Computed values

With RPBE//r2SCAN+rVV10, we obtain for the reaction O-WF3(OH)2* + H2O → O-WF2(OH)3* + HF (co-reactant's ligand exchange; following O-H* + WF6 → O-WF5* + HF and then O-WF5* + H2O → O-WF4(OH)* + HF and then O-WF4(OH)* + H2O → O-WF3(OH)2* + HF; the grafted W is bonded to one O of the surface) on α-cristobalite SiO2(101) with a single-silanol density of 4.9 nm⁻² (simulation cell of area 1.63 nm²) (remark: not checked against measurements) an adsorption energy before reaction (negative if bound) of -0.49 eV, a reaction energy (from the separated reactants to the separated products) of 0.43 eV, a reaction energy (from the separated reactants to the separated products, at the best site found) of 0.41 eV, a reaction energy (from the separated reactants to the adsorbed products, before desorption) of 0.10 eV and a desorption energy of the gaseous product of 0.32 eV. Calculations on the etch step (*Si)3SiBr + H2O(g) → (*Si)2SiBr(OH) + *SiH (H2O breaking the Si-Si back bond) on H/Si(111) at a coverage of one H on every top-layer Si atom (in-plane cell area of 1.15 nm²) with rev-vdW-DF2//r2SCAN+rVV10 (remark: not checked against measurements) yield an adsorption energy before reaction (negative if bound) of -0.17 eV and a reaction energy (from the separated reactants to the product) of 0.20 eV. With RPBE//r2SCAN+rVV10, we obtain for the etch step SF6(g) → 2 F (each on 1 Ni) + SF4 (on 1 Ni), where the SF4 is held only through its F, with no bond from its S to the surface (SF6 breaking its S-F bond) on clean (100) surface of NiO (cell area 1.38 nm²) (remark: not checked against measurements; no Hubbard U) an adsorption energy before reaction (negative if bound) of 0.28 eV and a reaction energy (from the separated reactants to the product) of -1.29 eV. Calculations on the reaction AsH2C(CH3)3(g) → AsHC(CH3)3* + H* (dissociative adsorption; AsHC(CH3)3 goes to the Ge atom and H to the Sn atom) at the two atoms of one dimer (bare Ge and bare Sn) on otherwise hydrogen-terminated Ge(001) 2x1 surface (surface supercell of 2.56 nm²) with HSE06-D3(BJ)//r2SCAN+rVV10 with a ωB97M-V cluster correction (remark: not checked against measurements) yield an adsorption energy before reaction (negative if bound) of -1.40 eV and a reaction energy (from the separated reactants to the product) of -1.79 eV.